Simulation summary

PET-OMat-S (machine-learned potential) predicts that Nb substituting for Zr (next to 12 Zr) in MgZr3 [P4/mmm] (1 in 27) has a substitution energy E_sub of 0.37 eV.

r2SCAN+SOC gives the neutral In_Hf defect (13-fold site) in Hf6In2Pd [P-62m] (27-site supercell) a DOS near E_F (about ±0.4 eV) of 0.750 states/eV per atom.

r²SCAN predicts that a neutral O vacancy (next to 1 Cd, 3 Mg and 2 Zn) in Mg2CdZnO4 [P4/mmm] (32-atom cell, from the pure elements) has an energy of formation of 4.84 eV.

HSE06 predicts that cubic perovskite strontium ferrate(IV) has a maximum site-projected spin moment of 3.631 μB. Experiment gives SrFeO3 (Pm-3m) an ordered moment of 2.7 μB (perovskite, for Fe, 77 K, helical spin structure).

PET-OMat-S (machine-learned potential) gives the neutral Ru_Y defect (8-fold site) in NiRu2Y3 [P4/mmm] (24-site supercell, all Δμ = 0 relative to the elemental phases) (remark: doubtful: a label or description may not fit the structure that was computed) an energy of formation of 2.04 eV.

BEEF-vdW predicts that the neutral Cd_Zn defect (site 1 of 2) in Cd2S2SeZn [Cm] (24-site supercell, all Δμ = 0 relative to the elemental phases) (remark: doubtful: it includes the strain energy of another functional's geometry) has an energy of formation of 0.45 eV.

PBEsol gives the Sb_Se defect (site 5 of 6) in a sheet of ordered PtS0.5Se1.5 (16.7% Sb doping) a DOS near E_F (about ±0.4 eV) of 0.429 states/eV per atom.

r²SCAN gives the F_Cl defect in a sheet of CdClI (1-in-12 replacement) (remark: doubtful) a conduction band minimum below the vacuum level of 3.38 eV.

r²SCAN gives AlCMnSc2 [C2/m] a mean atomic volume of 15.3 Å^3/atom.

MS1 gives a neutral Ge-on-Pd antisite (site 3 of 3) in RuPd5GeSi2 [Amm2] (36-atom cell, from the pure elements) (remark: doubtful: it includes the strain energy of another functional's geometry) an energy of formation of 0.42 eV.

PBEsol gives the (110) facet of CaCoH6Li [F-43m] (9.4 Å slab) a valence band maximum below the vacuum level of 4.79 eV.

AM05 gives Cr substituting for Al (4-fold site) in rhombohedral Al4C3 [R-3m] (1 in 36) (remark: doubtful: it includes the strain energy of another functional's geometry) a substitution energy E_sub of 2.40 eV.